Task: estimate the rVV10 result for a sheet of DySI (Pmmn) (1 layer thick) (remark: not the ground state).
Answer: thickness excluding van der Waals radii 6.729 Å